DFT results

With hybrid DFT (HSE06), we obtain for a Ti atom occupying a Hf lattice site adjacent to a C atom occupying an O lattice site in HfO2 (space group Pca2_1) (charge state +1, total spin 1/2, O site with CN = 3 (avg. O–Hf 2.10 Å), point group ≈ C1) (remark: this charge is never the stable one; the electron may be partly the host's own) a combined contribution of all carbon atoms to the net spin magnetisation of 0.63 electrons, a combined contribution of all hafnium atoms to the net spin magnetisation of 0.03 electrons, a combined contribution of all oxygen atoms to the net spin magnetisation of 0.22 electrons and a combined contribution of all titanium atoms to the net spin magnetisation of 0.12 electrons.
With r2SCAN+rVV10, we obtain for the etch step (*Si)3CH + NF2(g) → (*Si)3C• + NHF2(g) (NF2• taking H) on 4H-SiC(000-1), with one H on each top C atom (0.98 nm² cell) (remark: this method missed its lab check on barriers; on the hexagonally stacked one of this polytype's two terraces; semilocal DFT tends to lower or remove radicals' barriers; the product is barely a minimum) a reverse barrier from the adsorbed products of 0.01 eV.
With r2SCAN+rVV10, we obtain for a gain peak (mostly the C-H stretch of CH3 bonded to N) in the infrared difference spectrum (after less before, reacting groups only, field normal to the surface, 20 cm-1 line width) of the step Ti(NMe2)4 → Ti(NMe2)3* + NMe2* on bare Ir(111) (1.0 nm² cell) (remark: not checked against measurements; the product may have lower forms) a height-matched single-line IR intensity gained per simulation cell of 67 km/mol.
Calculations on an Al monovacancy adjacent to a S atom occupying a N lattice site in 2H-AlN (charge 0, spin 1, about Cs symmetry, nucleus: Al with 4 N at 1.87 to 1.89 Å, 1.88 Å from the atom with the most spin, mean of 2 alike) with r2SCAN on HSE06 geometries yield an e²qQ/h of ²⁷Al of 3.11 MHz and a spin density integrated over the atom's Voronoi cell of -0.001 electrons.
With HSE06-D3(BJ)//r2SCAN+rVV10 with a ωB97M-V cluster correction, we obtain for the reaction O-NbF4* + H2O → O-NbF3(OH)* + HF (co-reactant's ligand exchange; following O-H* + NbF5 → O-NbF4* + HF; the grafted Nb is bonded to one O and one OH of the surface) on α-cristobalite SiO2(101) surface with 4.9 single silanol groups/nm² (cell area 1.63 nm²) (remark: r2SCAN+rVV10 missed its lab check on barriers) an E_a (from the adsorbed state) of 0.89 eV, a relative energy of the TS (separated reactants = 0) of 0.03 eV, a reverse barrier from the adsorbed products of 0.03 eV and an overall energy barrier including desorption (largest rise from any state to a subsequent one) of 1.29 eV.
With r2SCAN+rVV10, we obtain for the reaction O-H* + Ti(NMe2)4 → O-Ti(NMe2)3* + HNMe2 (first ligand exchange) on OH/H-terminated GaAs(110), with one OH per surface Ga and one H per surface As (1.35 nm² supercell) a Bader charge of reacting H (TS) of 0.58 e, a Bader charge of reacting Ti (TS) of 2.09 e and a Bader charge of reacting N (TS) of -1.20 e.
Calculations on an intermediate in the gas-phase oxidative addition of N2H4 to NiCl2 to give Ni(NH2)2Cl2 (triplet electronic state, with both the bonds the reaction breaks and those it forms) with ωB97X-D3(BJ) yield an internuclear distance R(N-N) of the bond that undergoes scission of 1.44 angstrom, a Mayer index for the N–N bond that undergoes scission of 0.98, a Ni-N internuclear distance for the bond formed in going from reactants to products of 2.08 angstrom and a Mayer bond order of the Ni–N bond formed in the reaction of 0.36.
Calculations on the reaction Mo(CH2CHCH2)4* → Mo(CH2CHCH2)3(CH2CHCH)* + H* on Mo(110) precovered with 2.9 CH2CHCH2 per nm² (1.75 nm² cell) with harmonic transition-state theory on r2SCAN+rVV10//rev-vdW-DF2 (remark: the same calculation in rev-vdW-DF2 missed its lab check on clean surfaces' barriers; the layer rearranges into a higher form than its reference, and a lower one may exist; the search may have missed a lower arrangement of the layer; a lower path may have been missed; any barrier to entering the layer is left out; may be too fast, as any rise to the separated fragments isn't counted) yield a log10(reaction probability per collision from the gas) at 300 °C, site blocking by the layer ignored of 0.0.
Calculations on the surface reaction CH3N(C)CH2CN(CH)CH3_ads → CH3N(C)CH2CNCH3_ads + CH_ads over Co(0001) with harmonic transition-state theory on optB88-vdW//rev-vdW-DF2 (remark: the same calculation in rev-vdW-DF2 missed its lab check on barriers) yield a log10(k_f/s⁻¹) at 200 °C of 8.1, a log10(k_f/s⁻¹) at 300 °C of 9.0, a log10(k_f/s⁻¹) at 400 °C of 9.7 and a log10 of the reverse reaction rate per site in s⁻¹ at unit coverages and 300 °C of 0.2.
Calculations on a Mo atom (bonded to 8 C, and to 4 W of the surface) of intact adsorbed Mo(C6H6)2 on bare W(110) surface (adsorbed at a surface density of 0.88 × 10¹⁴ per cm²) with PBEsol ΔSCF on r2SCAN+rVV10 geometries (remark: its lab check passed, but had no case like this; partly dissociated, with a bond stretched by over 18%; its calibration, in a metal, may not carry over; less sure for a transition metal in a compound) yield an E_B(Mo 3d5/2) (E_F = 0, calibrated to one experimental line) of 227.80 eV.
Calculations on Cu(Me-amd) adsorbed on Al-terminated θ-CuAl2(001) precovered with 2.7 CH3CH(CH2)CH3 per nm² (1.46 nm² cell, Me-amd: N,N'-dimethylacetamidinate) with rev-vdW-DF2 (remark: this method missed its lab check on clean surfaces; the surface itself rearranges; an adsorbed state may be short-lived; the search may have missed a lower arrangement of the layer) yield a change in adsorption energy relative to the clean surface (positive = weaker binding) of 0.01 eV.
Calculations on an O vacancy near the interface of orthorhombic HfO2(100) on amorphous SiO2 (0.7 Å into the orthorhombic HfO2 from interface 1, at a site bonded to 2 Hf) with HISS (remark: one site in one model; the same calculation in HSE06 missed its lab check) yield a defect charge transition energy (+1/0) above the valence band edge of orthorhombic HfO2 of 5.60 eV.
Calculations on a surface O atom (bonded to H and Ga, and to Zn of the adsorbate; level with the adsorbate-free surface's top heavy atom; one of 2 alike) beside the adsorbed product of the step O-ZnEt* + H2O → O-Zn(OH)* + C2H6 (earlier: ZnEt2 binds at O-H and loses Et as C2H6) on hydroxylated (010) face of beta-Ga2O3 bearing 5.8 terminal and 5.8 bridging OH groups per square nanometer (adsorbed at a surface density of 0.73 × 10¹⁴ per cm²) with r2SCAN+rVV10 (remark: the product may have lower forms) yield a d(O–H) of 0.96 angstrom, a d(O–Ga) of 1.93 angstrom and an interatomic distance of the O-Zn bond (substrate to adsorbate) of 2.01 angstrom.
Calculations on a Ga atom (neighbours O at 1.79, 1.84, 1.88 and 1.90 Å; nearest metal Zn at 2.89 Å; 2.29 Å from the defect) at interstitial H (charge +1; as a hydroxyl; nearest metals Ga at 2.3 Å, Zn at 2.4 Å, Ga at 2.5 Å, Ga at 2.5 Å and Zn at 2.6 Å) in amorphous gallium-zinc oxide (2:1 Ga:Zn) with DFT (r2SCAN) (remark: such values missed their lab check; a learned potential made the glass; the sign means little, as η is near 1) yield a ⁷¹Ga QCC (C_Q) of 15.8 MHz and an electric-field-gradient (EFG) asymmetry η of 0.91.
With DFT (r2SCAN), we obtain for interstitial Pt diffusion in ZrB2 (space group P6/mmm) a Q_B(Pt, TS) from Bader charge analysis of -1.54 e, a magnetic moment of Pt at the transition state of 0 μB, a transition-state relaxation volume of 32.0 Å^3, a shortest Pt–B separation in the transition-state geometry of 1.84 angstrom and a shortest Pt–Zr separation in the transition-state geometry of 2.32 angstrom.
With DFT (PBEsol), we obtain for the W vacancy on Si-terminated C11b WSi2(101) (ideal bulk truncation, energetically most favorable termination) (remark: not checked against measurements; a lower form of the defect may exist; may depend on the cell's size; may not be converged with the cell's size; uses lower magnetic states in which it wasn't relaxed; this ideal face wouldn't be stable in equilibrium) an effective formation energy at 300 °C relative to the stoichiometric bulk crystal of 1.29 eV.
Calculations on Hf on La's site next to interstitial O in hexagonal La2O3 (space group P-3m1) (charge 0, spin 1/2, about Cs symmetry, nucleus: O with 1 Hf at 2.02 Å, 1 O at 2.13 Å and 2 La at 2.47 Å, part of the defect, 2.13 Å from the atom with the most spin) with hybrid DFT (HSE06) (remark: this charge is never the stable one) yield a spin-up minus spin-down p occupation in the atom's PAW sphere of 0.391 electrons.
With DFT (r2SCAN), we obtain for an In atom (neighbours O at 2.08, 2.10, 2.17 and 2.27 Å; H at 1.81 Å; nearest metal Zn at 3.22 Å; 1.81 Å from the defect) at an O vacancy holding two H (charge +2; as one H on metal and a hydroxyl; the missing O was bonded to 1 In and 3 Zn; nearest metals In at 1.9 Å, Zn at 2.2 Å, Zn at 2.2 Å, Zn at 2.3 Å and In at 3.3 Å) in amorphous indium-zinc oxide (1:3 In:Zn) (remark: not checked against measurements; a learned potential made the glass; without the cell's charged background, about 0.2 eV higher per unit of positive charge; with the core hole its sign may differ) an initial-state In 1s core-level binding energy shift relative to the In average in the defect-free film of 0.46 eV and an In 1s binding energy shift in the initial-state approximation, relative to the same atom without the defect of 0.99 eV.
With TASK, we obtain for V_O near the HfO2/Ge(001) interface (0.2 Å into the amorphous HfO2 from interface 2, the lower (001) face of Ge against HfO2, at a site bonded to 2 Ge + 1 Hf) (remark: one site in one model; one charge is only metastable; includes a wider rearrangement of the stack; the same calculation in HSE06 missed its lab check) a 0/-1 trap level above the germanium valence band edge of 1.69 eV and a 0/-2 trap level above the germanium valence band edge of 1.18 eV.
Calculations on a Ga atom (bonded to 4 O; 3.90 Å from the defect) at interstitial H (charge +1; as a hydroxyl; nearest metals Ga at 2.5 Å, Ga at 2.5 Å, Ga at 3.3 Å, Zn at 3.4 Å and Ga at 3.5 Å) in amorphous In-Ga-Zn oxide (In:Ga:Zn = 1:3:2) with DFT (r2SCAN) (remark: such values missed their lab check; a learned potential made the glass; the sign means little, as η is near 1) yield a ⁷¹Ga QCC (C_Q) of 20.1 MHz and an electric-field-gradient (EFG) asymmetry η of 0.90.
Calculations on the band of the torsion of CH3 bonded to three Ru (one mode per cell) at the reacting site after the step OMe* → O* + CH3* (earlier: OMe is adsorbed alone) on bare Ru(0001) (1.0 nm² cell) with r2SCAN+rVV10 (remark: such values missed their lab check in r2SCAN+rVV10; the product may have lower forms) yield a vibrational frequency in the harmonic approximation of 484 cm^-1 and a harmonic freq. (deuterated, H → D) of 343 cm^-1.
With r2SCAN+rVV10, we obtain for an N atom (in C2H10N3Si; bonded to 2 C and Si) of the adsorbed product of the step N-SiH(NMe2)2* + N2H4 → N-SiH(NMe2)(NHNH2)* + HNMe2 (earlier: SiH(NMe2)3 binds at N-H and loses NMe2 as HNMe2) on β-Si3N4 (0001) with surface densities of 6.0 nm⁻² for NH2 and 6.0 nm⁻² for NH (adsorbed at a surface density of 0.67 × 10¹⁴ per cm²) (remark: the product may have lower forms) a d(N–C) of 1.45 angstrom, a d(N–Si) of 1.73 angstrom and a height above the topmost non-hydrogen atom of the adsorbate-free surface of 2.7 angstrom.
With DFT (PBEsol), we obtain for the band of the Ge-C stretch of CH3 bonded to Ge (mixed with the twist of GeH2 bonded to C and Si; 2 modes per cell) at the reacting site after the step GeH3CH3(g) → GeH2CH3* + H* (at the two atoms of one dimer (bare Si and bare Si)) on clean Si(001)-2×1 (2.4 nm² cell) (remark: not checked against measurements; the product may have lower forms; rough, from few k-points) an IR intensity per cell summed over both in-plane directions of 33 km/mol.
Calculations on an Au atom occupying a Ge lattice site in rutile GeO2 (space group P4_2/mnm) (overall spin moment 0 μB when the defect charge is +1, 1 μB when it is 0, metastable arrangement when it is 0) with DFT (r2SCAN) (remark: such energies were too low in their lab check) yield a vertical emission energy for radiative electron capture at charge state +1 of 0.26 eV, a vertical defect-to-conduction-band transition energy, initial charge 0 of 2.24 eV, an E_em for hole capture at q = 0 (vertical, if radiative) of 0.26 eV and a Franck-Condon photoionization energy for hole release from charge +1 of 2.24 eV.